Computed values

When ZnAl₂SiO₆ (space group Aem2) is calculated with DFT-r2SCAN, the net magnetic moment is 0.00 μB/atom. We ran DFT-HSE06 on MnMo₂O₄ (space group Ima2) and found that its net magnetic moment is 0.00 μB/atom. When SnNbF6 (space group P21/c) is calculated with r²SCAN+rVV10, the net magnetic moment is 0.00 μB/atom. We ran DFT-r2SCAN on VPt₂Al₃ (space group P3̄m1) (remark: the magnetic order is undecided) and found that its net magnetic moment is 0.00 μB/atom. When ordered Mn₂Ga₀.₅Al₂.₅ (space group C2/m) is calculated with DFT-r2SCAN, the net magnetic moment is 1.15 μB/atom. We ran DFT-r2SCAN on Cu₂FeAlSe₄ (space group I4̄2m) and found that its net magnetic moment is 0.00 μB/atom. We ran DFT-r2SCAN on PrYCr4Si4 (space group P4/mmm) (remark: 4f moments left out) and found that its net magnetic moment is 0.00 μB/atom. We ran DFT-r2SCAN on Mn₅NiSi₆ (space group P2₁) and found that its net magnetic moment is 0.77 μB/atom. When Sr₇Sc₆TiO₁₈ (space group R3̄) is calculated with DFT-r2SCAN, the net magnetic moment is 0.00 μB/atom. When GeIrF₈ (space group P1̄) is calculated with r²SCAN+rVV10, the net magnetic moment is 0.00 μB/atom. We ran DFT-r2SCAN on Co3NiSn2 (space group P-3) (remark: the magnetic order is undecided) and found that its net magnetic moment is 0.90 μB/atom. When Ga₃C (space group P1̄) is calculated with DFT-r2SCAN, the net magnetic moment is 0.00 μB/atom. When Mn₂VO₅ (space group C2/c) is calculated with r²SCAN+U, the net magnetic moment is 0.00 μB/atom. When ZnMn₃Te₄ (space group P4/nmm) is calculated with r²SCAN+rVV10, the net magnetic moment is 0.00 μB/atom. We ran rev-vdW-DF2 on AuPS₄ (space group P1̄) and found that its net magnetic moment is 0.00 μB/atom. We ran DFT-r2SCAN on NiAl3Ge3 (space group R3m) and found that its net magnetic moment is 0.00 μB/atom.